Calculated properties

## Ta3Mo5 (Imm2)
PET-OMAD-S (machine-learned potential) results
E_f: -0.1 eV/atom

## cubic NaPbMnH6 (F-43m, cubic)
PBEsol results
E_f: 0.0 eV/atom

## tetragonal ZrRhAl5 (P4/mmm, tetragonal)
HSE06 results
remark: doubtful: it includes the strain energy of another functional's geometry
E_f: -0.8 eV/atom

## cubic MoCr4Ga (F-43m, cubic)
PBEsol results
E_f: 0.0 eV/atom

## tetragonal Os4Au5 (I4/mmm, tetragonal)
AM05 results
remark: doubtful: it includes the strain energy of another functional's geometry
E_f: 0.5 eV/atom

## hexagonal Nb3ZrSi2Sn2 (P-6m2, hexagonal)
PET-OMat-S (machine-learned potential) results
E_f: -0.3 eV/atom

## trigonal Ta3NbW2C3 (P3m1, trigonal), P3m1-type order, 12% pairs of dissimilar atoms
HSE06 results
remark: doubtful: it includes the strain energy of another functional's geometry
E_f: -0.5 eV/atom

## tetragonal VPd5Te (P4/mmm, tetragonal)
MACE-MPA-0 (machine-learned potential) results
E_f: -0.2 eV/atom

## Y4Ta3NbO16 (C2)
r2SCAN results
E_f: -3.6 eV/atom

## trigonal Ga3As2Sb (P-3m1, trigonal)
PBEsol results
E_f: 0.0 eV/atom

## trigonal Ta2Sn3S3Se7 (P3m1, trigonal)
HSE06 results
remark: doubtful: it includes the strain energy of another functional's geometry
E_f: -0.6 eV/atom

## orthorhombic NaNbF3 (Imma, orthorhombic)
LDA results
remark: doubtful: it includes the strain energy of another functional's geometry
E_f: -2.3 eV/atom

## orthorhombic SrP6 (Fddd, orthorhombic)
PBEsol results
E_f: -0.2 eV/atom

## tetragonal Hf2Ir2Zn (P4/mbm, tetragonal)
PBEsol results
E_f: -0.6 eV/atom

## trigonal Sr3Li2Zn2As4 (P-3m1, trigonal)
PET-MAD-S 1.6 (machine-learned potential) results
E_f: -1.0 eV/atom

## cubic Cd6SnSiNF (F-43m, cubic)
vdW-DF3-opt1 results
E_f: 0.2 eV/atom

## monoclinic GeTe2 (P21/c, monoclinic)
r2SCAN+D3(BJ) results
E_f: 0.0 eV/atom

## orthorhombic Ba2HfS4 (Pbam, orthorhombic)
r2SCAN results
E_f: -2.2 eV/atom

## monoclinic MnFe4Ni3 (C2, monoclinic)
HSE06 results
remark: doubtful: it includes the strain energy of another functional's geometry
E_f: 0.0 eV/atom

## Zr4VCrN6 (C2/m)
PBEsol results
E_f: -1.5 eV/atom

## cubic TiIrCo4 (F-43m, cubic)
vdW-DF results
remark: doubtful: it includes the strain energy of another functional's geometry
E_f: -0.2 eV/atom

## orthorhombic La2NiAuGe4 (Amm2, orthorhombic)
mBEEF results
remark: doubtful: it includes the strain energy of another functional's geometry
E_f: -0.8 eV/atom

## orthorhombic ZnHg2Te3 (Cmc21, orthorhombic)
OFR2 results
remark: doubtful: it includes the strain energy of another functional's geometry
E_f: -0.3 eV/atom

## monoclinic MgPbSn2Se4 (P2/m, monoclinic)
HSE06 results
E_f: -0.6 eV/atom

## rhombohedral Ca2Ir3Sn (R-3m, rhombohedral)
RPA@r2SCAN results
E_f: -0.5 eV/atom

## tetragonal Sc2Pt8As (P4/mmm, tetragonal)
r2SCAN results
E_f: -0.9 eV/atom

## monoclinic Rh2I5Br (Cm, monoclinic)
r2SCAN results
remark: doubtful: it includes the strain energy of another functional's geometry
E_f: -0.6 eV/atom

## In4GaSb2As3 (Cm)
PET-OMAD-S (machine-learned potential) results
E_f: -0.2 eV/atom

## triclinic Hg6TeSe5 (P1, triclinic)
PET-OMat-S (machine-learned potential) results
E_f: -0.2 eV/atom

## monoclinic Ba3Zn2Sn4 (C2/m, monoclinic)
SevenNet-l3i5 (machine-learned potential) results
E_f: -0.6 eV/atom

## orthorhombic AgCu2MnSe4 (Aem2, orthorhombic)
MACE-MPA-0 (machine-learned potential) results
E_f: -0.2 eV/atom

## normal spinel Mg2SnO4 (Fd-3m)
MACE-MPA-0 (machine-learned potential) results
E_f: -2.4 eV/atom